Calculations on Cs<sub>2</sub>NaLi<sub>2</sub>Br<sub>5</sub> (cesium sodium lithium bromide) in C2/m with hybrid DFT (HSE06) yield a ρ<sub>calc</sub> of 3.509 g cm⁻³, an avg. NN distance r<sub>NN</sub> of 2.803 Å, a unit cell dimension a of 15.81 Å, a lattice parameter b of 4.470 Å, a lattice constant c of 10.44 Å and a lattice parameter β (conventional cell) of 115.7 deg.